First-principles data

With LAK on r2SCAN geometries, we obtain for a Zn atom (bonded to 4 O; 3.60 Å from the defect) at interstitial H (charge -1; as a hydroxyl; nearest metals Zn at 2.5 Å, Zn at 2.7 Å, Zn at 2.8 Å, Ga at 2.9 Å and Ga at 3.0 Å) in amorphous gallium-zinc oxide (1:2 Ga:Zn) (remark: such values missed their lab check; a learned potential made the glass; it may ionize in a larger cell; metals trap two of the electrons, and in HSE06 such forms are almost never as stable as charge +1) a quadrupole coupling C_Q of ⁶⁷Zn of 24.1 MHz. Calculations on a Zn atom (bonded to 3 O; 3.74 Å from the defect) at an O vacancy (charge 0; the missing O was bonded to 1 In, 1 Ga and 1 Zn; nearest metals In at 1.1 Å, Zn at 1.8 Å, Ga at 2.9 Å, Zn at 3.1 Å and Zn at 3.3 Å) in amorphous mixed oxide of indium, gallium and zinc in the atomic proportions 1:1:4 with HSE06 on r2SCAN geometries (remark: such values missed their lab check; a learned potential made the glass) yield a quadrupole coupling C_Q of ⁶⁷Zn of 54.5 MHz. Calculations on a Zn atom (bonded to 4 O; to 3 O without the defect; 3.09 Å from the defect) at interstitial H (charge -1; as a hydroxyl; nearest metals Zn at 2.5 Å, Zn at 2.5 Å, Zn at 2.6 Å, Zn at 2.6 Å and Zn at 3.1 Å) in amorphous gallium-zinc oxide (1:5 Ga:Zn) with HSE06 on r2SCAN geometries (remark: such values missed their lab check; a learned potential made the glass; metals trap two of the electrons, and in HSE06 such forms are almost never as stable as charge +1; includes a lasting rearrangement of the glass) yield a quadrupole coupling C_Q of ⁶⁷Zn of -19.9 MHz. Calculations on a Zn atom (bonded to 4 O; 3.88 Å from the defect) at interstitial H (charge +1; as a hydroxyl; nearest metals Ga at 2.3 Å, Zn at 2.4 Å, Zn at 2.5 Å, Ga at 2.6 Å and Zn at 3.2 Å) in InGaZnO4 (amorphous, quench rate = 3 K/ps) with r2SCAN meta-GGA (remark: such values missed their lab check; a learned potential made the glass) yield a quadrupole coupling C_Q of ⁶⁷Zn of 11.7 MHz and a field-gradient asymmetry η of 0.41. Calculations on a Zn atom (bonded to 4 O at 1.94 to 2.15 Å) in amorphous mixed oxide of indium, gallium and zinc in the atomic proportions 10:1:1 (melt-quench model no. 2, without defects) with LAK on r2SCAN geometries (remark: such values missed their lab check; a learned potential made the glass) yield a quadrupole coupling C_Q of ⁶⁷Zn of 38.5 MHz. Calculations on a Zn atom (bonded to 4 O; 3.80 Å from the defect) at an O vacancy holding two H (charge +2; as one H on metal and a hydroxyl; the missing O was bonded to 1 In, 1 Ga and 2 Zn; nearest metals Ga at 1.9 Å, Zn at 2.0 Å, Zn at 2.2 Å, In at 3.1 Å and Ga at 3.5 Å) in amorphous mixed oxide of indium, gallium and zinc in the atomic proportions 1:3:6 with HSE06 on r2SCAN geometries (remark: such values missed their lab check; a learned potential made the glass; the sign means little, as η is near 1) yield a quadrupole coupling C_Q of ⁶⁷Zn of 14.0 MHz. Calculations on a Zn atom (bonded to 4 O; 3.70 Å from the defect) at interstitial H (charge -1; as a hydroxyl; nearest metals Zn at 2.3 Å, Zn at 2.3 Å, Zn at 2.5 Å, In at 2.7 Å and In at 3.1 Å) in amorphous mixed oxide of indium, gallium and zinc in the atomic proportions 4:2:3 with LAK on r2SCAN geometries (remark: such values missed their lab check; a learned potential made the glass; it may ionize in a larger cell; metals trap two of the electrons, and in HSE06 such forms are almost never as stable as charge +1) yield a quadrupole coupling C_Q of ⁶⁷Zn of -17.3 MHz. Calculations on a Zn atom (bonded to 5 O; to 4 O without the defect; 2.40 Å from the defect) at interstitial H (charge -1; as a hydroxyl; nearest metals Zn at 2.3 Å, Zn at 2.4 Å, Zn at 2.5 Å, In at 2.5 Å and Zn at 2.7 Å) in amorphous mixed oxide of indium, gallium and zinc in the atomic proportions 2:1:3 with HSE06 on r2SCAN geometries (remark: such values missed their lab check; a learned potential made the glass; it may ionize in a larger cell; metals trap two of the electrons, and in HSE06 such forms are almost never as stable as charge +1; includes a lasting rearrangement of the glass; the sign means little, as η is near 1) yield a quadrupole coupling C_Q of ⁶⁷Zn of -17.1 MHz. With HSE06 on r2SCAN geometries, we obtain for a Zn atom (bonded to 5 O; 3.68 Å from the defect) at interstitial H (charge -1; as H on metal; nearest metals Zn at 1.6 Å, Zn at 1.8 Å, In at 2.2 Å, Zn at 2.6 Å and Zn at 3.4 Å) in amorphous indium-zinc oxide (1:3 In:Zn) (remark: such values missed their lab check; a learned potential made the glass; usually not the lowest form at this charge; includes a lasting rearrangement of the glass) a quadrupole coupling C_Q of ⁶⁷Zn of -16.3 MHz. With LAK on r2SCAN geometries, we obtain for a Zn atom (bonded to 4 O and 1 H; to 5 O without the defect; 1.92 Å from the defect) at interstitial H (charge -1; as H on metal; nearest metals Zn at 1.7 Å, Zn at 1.9 Å, In at 2.5 Å, Zn at 2.6 Å and Zn at 2.7 Å) in amorphous indium-zinc oxide (1:5 In:Zn) (remark: such values missed their lab check; a learned potential made the glass; usually not the lowest form at this charge) a quadrupole coupling C_Q of ⁶⁷Zn of 21.2 MHz. With HSE06 on r2SCAN geometries, we obtain for a Zn atom (bonded to 4 O; 3.62 Å from the defect) at interstitial H (charge +1; as a hydroxyl; nearest metals Zn at 2.5 Å, Zn at 2.6 Å, In at 2.6 Å, In at 2.6 Å and In at 2.8 Å) in amorphous In-Ga-Zn oxide (In:Ga:Zn = 5:1:6) (remark: such values missed their lab check; a learned potential made the glass) a quadrupole coupling C_Q of ⁶⁷Zn of 19.9 MHz. Calculations on a Zn atom (bonded to 5 O; 2.47 Å from the defect) at interstitial H (charge -1; as a hydroxyl; nearest metals Zn at 2.5 Å, Ga at 2.5 Å, In at 2.8 Å, Zn at 2.8 Å and In at 3.0 Å) in amorphous mixed oxide of indium, gallium and zinc in the atomic proportions 2:2:1 with LAK on r2SCAN geometries (remark: such values missed their lab check; a learned potential made the glass; metals trap two of the electrons, and in HSE06 such forms are almost never as stable as charge +1) yield a quadrupole coupling C_Q of ⁶⁷Zn of 11.3 MHz. With r2SCAN meta-GGA, we obtain for a Zn atom (bonded to 4 O; to 5 O without the defect; 2.44 Å from the defect) at interstitial H (charge -1; as H on metal; nearest metals Ga at 1.8 Å, In at 2.0 Å, Zn at 2.4 Å, In at 2.5 Å and Ga at 2.8 Å) in amorphous mixed oxide of indium, gallium and zinc in the atomic proportions 3:2:1 (remark: such values missed their lab check; a learned potential made the glass; usually not the lowest form at this charge; includes a lasting rearrangement of the glass) a quadrupole coupling C_Q of ⁶⁷Zn of -20.3 MHz and a field-gradient asymmetry η of 0.77. Calculations on a Zn atom (bonded to 3 O and 1 H; to 4 O without the defect; 1.94 Å from the defect) at an O vacancy holding two H (charge 0; as two H on metals; the missing O was bonded to 3 In and 1 Zn; nearest metals In at 2.0 Å, In at 2.2 Å, In at 2.3 Å, Zn at 3.1 Å and Ga at 3.6 Å) in amorphous In-Ga-Zn oxide (In:Ga:Zn = 2:1:1) with HSE06 on r2SCAN geometries (remark: such values missed their lab check; a learned potential made the glass; the sign means little, as η is near 1) yield a quadrupole coupling C_Q of ⁶⁷Zn of -45.0 MHz. Calculations on a Zn atom (bonded to 4 O; to 5 O without the defect; 3.86 Å from the defect) at an O vacancy (charge +2; the missing O was bonded to 1 In, 1 Ga and 2 Zn; nearest metals Zn at 1.8 Å, In at 2.3 Å, Zn at 2.5 Å, Zn at 3.0 Å and Ga at 3.1 Å) in amorphous In-Ga-Zn oxide (In:Ga:Zn = 1:1:2) with HSE06 on r2SCAN geometries (remark: such values missed their lab check; a learned potential made the glass; includes a lasting rearrangement of the glass) yield a quadrupole coupling C_Q of ⁶⁷Zn of 19.7 MHz. Calculations on a Zn atom (bonded to 4 O; 2.44 Å from the defect) at an O vacancy holding two H (charge +2; as one H on metal and a hydroxyl; the missing O was bonded to 2 In and 2 Zn; nearest metals Zn at 2.0 Å, In at 2.1 Å, In at 2.6 Å, Zn at 3.0 Å and Zn at 3.0 Å) in amorphous indium-zinc oxide (1:2 In:Zn) with LAK on r2SCAN geometries (remark: such values missed their lab check; a learned potential made the glass) yield a quadrupole coupling C_Q of ⁶⁷Zn of 21.3 MHz. Calculations on a Zn atom (bonded to 5 O at 2.02 to 2.10 Å) in amorphous indium-zinc oxide (1:1 In:Zn) (melt-quench model no. 1, without defects) with r2SCAN with semicore states (remark: such values missed their lab check; a learned potential made the glass) yield a quadrupole coupling C_Q of ⁶⁷Zn of 13.6 MHz. Calculations on a Zn atom (bonded to 4 O at 1.98 to 2.05 Å) in amorphous In-Zn oxide (In:Zn = 2:1) (defect-free, quenched sample 2) with r2SCAN with semicore states (remark: such values missed their lab check; a learned potential made the glass) yield a quadrupole coupling C_Q of ⁶⁷Zn of -15.1 MHz. Calculations on a Zn atom (bonded to 3 O; to 4 O without the defect; 2.37 Å from the defect) at an O vacancy holding two H (charge 0; as two H on metals; the missing O was bonded to 2 In and 2 Zn; nearest metals Zn at 1.9 Å, In at 2.2 Å, Zn at 2.5 Å, In at 2.5 Å and Zn at 3.0 Å) in amorphous In-Ga-Zn oxide (In:Ga:Zn = 3:1:1) with LAK on r2SCAN geometries (remark: such values missed their lab check; a learned potential made the glass) yield a quadrupole coupling C_Q of ⁶⁷Zn of 52.1 MHz. Calculations on a Zn atom (bonded to 4 O; 3.77 Å from the defect) (the higher in coupling of 2 such) at an O vacancy holding two H (charge 0; as two H on metals; the missing O was bonded to 2 Ga and 1 Zn; nearest metals Ga at 1.7 Å, Zn at 2.0 Å, Ga at 2.0 Å, Ga at 3.1 Å and In at 3.4 Å) in amorphous mixed oxide of indium, gallium and zinc in the atomic proportions 1:3:2 with LAK on r2SCAN geometries (remark: such values missed their lab check; a learned potential made the glass) yield a quadrupole coupling C_Q of ⁶⁷Zn of 23.2 MHz. With LAK on r2SCAN geometries, we obtain for a Zn atom (bonded to 4 O at 1.92 to 2.08 Å) in amorphous mixed oxide of indium, gallium and zinc in the atomic proportions 1:2:1 (melt-quench model no. 4, without defects) (remark: such values missed their lab check; a learned potential made the glass) a quadrupole coupling C_Q of ⁶⁷Zn of -16.0 MHz.